First-principles data

Q: What does DD-r²SCAN give for a N_O-V_Zn pair in zincite (zinc oxide) (net magnetization 0 μB (q = +3), 1 μB (q = +2), metastable geometry for q = +2) (remark: it has rearranged away from the named sites; the same atoms are lower as another defect; one charge is never the lowest (negative U); such values missed their lab check)?
A: The vertical optical ionization energy, electron to the conduction band, initial charge state +2 is 3.19 eV and the classical (Franck-Condon) emission energy for radiative hole capture at charge +2 is 0.16 eV.

Q: What does DD-r²SCAN give for a Mg_Hf-H_i pair in ordered Hf0.5Zr0.5O2 (space group Pc) (net magnetization 1 μB (q = +2), 0 μB (q = +1), metastable geometry for q = +1) (remark: the host also self-traps holes; such values missed their lab check)?
A: The vertical excitation energy from the VBM to the defect level, initial charge state +2 is 2.40 eV.

Q: What does r²SCAN give for a Si_Al-V_N pair in wurtzite aluminum nitride (space group P6_3mc) (net magnetization 1 μB (q = -1), 0 μB (q = -2), metastable geometry for q = -1) (remark: one charge is never the lowest (negative U); such energies were too low in their lab check)?
A: The vertical optical ionization energy, electron to the conduction band, initial charge state -2 is 1.93 eV and the classical (Franck-Condon) emission energy for radiative hole capture at charge -2 is 2.98 eV.

Q: What does DD-r²SCAN give for the point defect Re_Ga in monoclinic gallium oxide (on Ga bonded to 6 O at 2.00 Å on average, magnetization 0 μB per cell at charge +4 and 1 μB per cell at charge +3, not the lowest-energy form at charge +4) (remark: the host also self-traps holes; such values missed their lab check)?
A: The vertical excitation energy from the VBM to the defect level, initial charge state +4 is 2.15 eV.

Q: What does HISS give for a N_i-O_i pair in diamond cubic silicon (total spin moment of 0 μB in the +1 charge state and 1 μB in the 0 charge state) (remark: one charge is never the lowest (negative U); such values missed their lab check)?
A: The vertical optical ionization energy, electron to the conduction band, initial charge state 0 is 0.97 eV and the classical (Franck-Condon) emission energy for radiative hole capture at charge 0 is 0.46 eV.

Q: What does HSE give for a B_Si-V_Si pair in zinc-blende Si0.5Ge0.5 (ordered alloy, total magnetic moment 1 μB for q = -2 and 0 μB for q = -3) (remark: the spin is unsure; the same atoms are lower as another defect; the pair isn't bound at some charges; such energies were too low in their lab check)?
A: The vertical optical ionization energy, electron to the conduction band, initial charge state -3 is 0.23 eV and the classical (Franck-Condon) emission energy for radiative hole capture at charge -3 is 0.87 eV.

Q: What does HSE give for interstitial B in α-quartz SiO2 (space group P3221) (net spin 0 μB at charge +1 and 1 μB at charge 0, in a metastable form at charge 0) (remark: one charge is never the lowest (negative U); such energies were too low in their lab check)?
A: The vertical optical ionization energy, electron to the conduction band, initial charge state 0 is 2.93 eV and the classical (Franck-Condon) emission energy for radiative hole capture at charge 0 is 4.89 eV.

Task: estimate the DD-r²SCAN result for a P_Si-O_i pair in β-silicon nitride (space group P6_3/m) (net magnetization 1 μB (q = -2), 0 μB (q = -3), metastable geometry for q = -3) (remark: one charge is never the lowest (negative U); such values missed their lab check).
Answer: vertical optical ionization energy, electron to the conduction band, initial charge state -3 3.55 eV and classical (Franck-Condon) emission energy for radiative hole capture at charge -3 3.41 eV

Task: estimate the DD-r²SCAN result for the point defect Te_O in bixbyite indium oxide (space group Ia-3) (total spin moment of 0 μB in the +2 charge state and 1 μB in the +1 charge state) (remark: one charge is never the lowest (negative U); such values missed their lab check).
Answer: vertical optical ionization energy, electron to the conduction band, initial charge state +1 2.11 eV

Task: estimate the HSE result for the point defect C_La in hexagonal lanthanum oxide (space group P-3m1) (net magnetization 1 μB (q = -2), 2 μB (q = -3), metastable geometry for q = -3) (remark: it has rearranged away from the named sites; one charge is never the lowest (negative U); the same atoms are lower as another defect; such energies were too low in their lab check).
Answer: vertical optical ionization energy, electron to the conduction band, initial charge state -3 1.33 eV

Task: estimate the DD-r²SCAN result for Cu on Ti's site in anatase TiO2 (space group I41/amd) (net spin 3 μB at charge 0 and 2 μB at charge -1) (remark: the same atoms are lower as another defect; the host also self-traps holes; such values missed their lab check).
Answer: vertical excitation energy from the VBM to the defect level, initial charge state 0 2.14 eV

Q: What does DD-r²SCAN give for the point defect F_O in wurtzite beryllium oxide (total spin moment of 0 μB in the -1 charge state and 1 μB in the -2 charge state) (remark: one charge is never the lowest (negative U); such values missed their lab check)?
A: The vertical optical ionization energy, electron to the conduction band, initial charge state -2 is 3.10 eV and the classical (Franck-Condon) emission energy for radiative hole capture at charge -2 is 8.62 eV.

Q: What does HISS give for a P_N-V_N pair in hexagonal gallium nitride (net magnetization 0 μB (q = +1), 1 μB (q = 0), metastable geometry for q = +1) (remark: such values missed their lab check)?
A: The vertical optical ionization energy, electron to the conduction band, initial charge state 0 is 1.75 eV, the classical (Franck-Condon) emission energy for radiative hole capture at charge 0 is 2.31 eV and the vertical excitation energy from the VBM to the defect level, initial charge state +1 is 4.01 eV.

Task: estimate the HSE result for an As_Ge-Bi_Ge pair in diamond-cubic germanium (total spin moment of 0 μB in the +2 charge state and 1 μB in the +1 charge state) (remark: one charge is never the lowest (negative U); the pair isn't bound at some charges; such energies were too low in their lab check).
Answer: vertical optical ionization energy, electron to the conduction band, initial charge state +1 0.50 eV and classical (Franck-Condon) emission energy for radiative hole capture at charge +1 0.30 eV

Task: estimate the DD-r²SCAN result for In on Hf's site next to Lu on Hf's site in monoclinic HfO2 (space group P21/c) (net spin 0 μB at charge 0 and 1 μB at charge -1) (remark: one charge is never the lowest (negative U); the host also self-traps holes; such values missed their lab check).
Answer: vertical excitation energy from the VBM to the defect level, initial charge state 0 6.24 eV

Task: estimate the HISS result for the point defect Sc_Y in cubic yttrium oxide (space group Ia-3) (on Y bonded to 6 O at 2.28 Å on average, magnetization 0 μB per cell at charge 0 and 1 μB per cell at charge -1) (remark: such values missed their lab check).
Answer: vertical optical ionization energy, electron to the conduction band, initial charge state -1 1.72 eV

Q: What does HISS give for the point defect H_i in θ-alumina (total spin moment of 0 μB in the +1 charge state and 1 μB in the 0 charge state) (remark: one charge is never the lowest (negative U); such values missed their lab check)?
A: The vertical optical ionization energy, electron to the conduction band, initial charge state 0 is 6.27 eV and the classical (Franck-Condon) emission energy for radiative hole capture at charge 0 is 1.56 eV.

Task: estimate the DD-r²SCAN result for the point defect N_i in ZB gallium arsenide (total spin moment of 1 μB in the 0 charge state and 0 μB in the -1 charge state) (remark: such values missed their lab check).
Answer: vertical optical ionization energy, electron to the conduction band, initial charge state -1 0.80 eV and classical (Franck-Condon) emission energy for radiative hole capture at charge -1 0.54 eV

Task: estimate the HISS result for the point defect O_N in orthorhombic disilicon dinitride oxide (Si2N2O) (space group Cmc2_1) (total spin moment of 0 μB in the +1 charge state and 1 μB in the 0 charge state) (remark: one charge is never the lowest (negative U); such values missed their lab check).
Answer: vertical optical ionization energy, electron to the conduction band, initial charge state 0 5.34 eV and classical (Franck-Condon) emission energy for radiative hole capture at charge 0 2.09 eV

Task: estimate the HSE result for a V_In-H_i pair in monoclinic IGZO (InGaZnO4) (space group P2/m) (with an ordered cation distribution, In sublattice site surrounded by 6 O at 2.19 Å on average, net spin moment 1 μB when the charge is +1 and 0 μB when it is 0) (remark: one charge is never the lowest (negative U); such energies were too low in their lab check).
Answer: vertical optical ionization energy, electron to the conduction band, initial charge state 0 2.99 eV and vertical excitation energy from the VBM to the defect level, initial charge state +1 2.99 eV